| crystal | symmetry | theory | remark | result |
|---|---|---|---|---|
| Ba3Y | P4/mmm | r²SCAN-L | doubtful | mean carrier speed at the Fermi energy 2.224 10⁵ m/s |
| La2PtGa3 | Imm2 | GGA-PBEsol | - | lowest zone-centre optic mode frequency (negative when imaginary) 56.81 cm⁻¹ |
| TaNbMoP3 | R3 | r²SCAN+SOC | - | electronic density of states near the Fermi level (within about 0.2 eV) 0.402 states/eV per atom |
| Au2ZnSiTe4 | I-42m | r²SCAN | - | atomic volume 29 A^3/atom |